Simulation summary

CsCl-type AuGd | DFT (PBEsol) | mean Fermi velocity 5.092 10⁵ m/s | largest spin moment on one atom 6.971 μB
ZrMoN2 (space group P-3m1), +1% biaxial strain in the (11-20) plane | DFT (LDA) (remark: doubtful) | mean Fermi velocity 3.593 10⁵ m/s
tellurium (space group C2/m) | DFT (PBEsol) | mean Fermi velocity 6.475 10⁵ m/s
simple cubic Bi (space group Pm-3m) | BLYP (remark: doubtful) | mean Fermi velocity 15.11 10⁵ m/s
CoFe (space group Pm-3m) | BLYP (remark: doubtful) | mean Fermi velocity 3.415 10⁵ m/s
ZnPt (space group Pm-3m) | DFT (LDA) (remark: doubtful) | mean Fermi velocity 5.619 10⁵ m/s
face-centered cubic antimony | DFT (PBE) (remark: doubtful) | mean Fermi velocity 13.38 10⁵ m/s
trinickel aluminide (space group Fm-3m) | DFT (LDA) | mean Fermi velocity 3.254 10⁵ m/s
L12 Fe3Pd (space group Pm-3m) | r2SCAN+rVV10 (remark: doubtful) | mean Fermi velocity 3.064 10⁵ m/s
CuAl (space group P4/mmm) | DFT (r2SCAN) (remark: doubtful) | mean Fermi velocity 8.694 10⁵ m/s
Sn2ScIn (space group Fm-3m) | DFT (PBE) (remark: doubtful) | mean Fermi velocity 5.093 10⁵ m/s
CuInSi (space group I4mm) | DFT (LDA) (remark: doubtful) | mean Fermi velocity 10.24 10⁵ m/s
InAlNSb (space group R3m), at 4 GPa | LAK (remark: doubtful) | mean Fermi velocity 5.994 10⁵ m/s
MoSb (space group P63/mmc) | DFT (LDA) (remark: doubtful) | mean Fermi velocity 3.522 10⁵ m/s
AuSn<sub>2</sub> (space group Fm-3m) | DFT (PBE) (remark: doubtful) | mean Fermi velocity 9.311 10⁵ m/s
CuBiS2 (space group P3m1) | DFT (PBEsol) (remark: doubtful) | mean Fermi velocity 3.911 10⁵ m/s
MgAu (space group Pm-3m), on the lattice of LiAu | RPBE (remark: doubtful) | mean Fermi velocity 13.59 10⁵ m/s
NaAs (space group P4/mmm) | PBEsol+SOC | mean Fermi velocity 11.05 10⁵ m/s
CeS (space group Fm-3m), on the lattice of LaS | revPBE | mean Fermi velocity 1.025 10⁵ m/s | largest spin moment on one atom 0.865 μB; vs expt.: unstrained CeS (cubic, Fm-3m): ordered moment = 0.57 μB (for Ce, 4.2 K)
IrRhCo2 (space group P3m1) | revPBE | mean Fermi velocity 3.518 10⁵ m/s | spin polarisation near the Fermi level 2.57 % | largest spin moment on one atom 1.774 μB
W (space group P63/mmc) | DFT (PBEsol) (remark: doubtful) | mean Fermi velocity 5.318 10⁵ m/s
InGaNAs (space group P3m1) | LDA (VWN) (remark: doubtful) | mean Fermi velocity 3.629 10⁵ m/s
zirconium nitride (space group P6<sub>3</sub>/mmc), -0.5% uniaxial strain along [0001] | rev-vdW-DF2 (remark: doubtful) | mean Fermi velocity 4.681 10⁵ m/s
B2 lead selenide | DFT (r2SCAN) | mean Fermi velocity 4.536 10⁵ m/s